1. InW on an amorphous zirconia substrate: DFT (r2SCAN) (remark: a learned potential made the glass) vacuum WF of the gate electrode with the dielectric removed 4.22 eV, rigid work of separation 0.685 J/m^2
2. Ru3Ga on an amorphous alumina substrate: DFT (r2SCAN) (remark: a learned potential made the glass) vacuum WF of the gate electrode with the dielectric removed 4.51 eV, rigid work of separation 1.07 J/m^2
3. NbRe on amorphous Al2O3: DFT (r2SCAN) (remark: a learned potential made the glass) vacuum WF of the gate electrode with the dielectric removed 3.75 eV, rigid work of separation 2.86 J/m^2
4. IrNb on an amorphous hafnium oxide substrate: DFT (r2SCAN) (remark: a learned potential made the glass) vacuum WF of the gate electrode with the dielectric removed 3.87 eV, rigid work of separation 3.32 J/m^2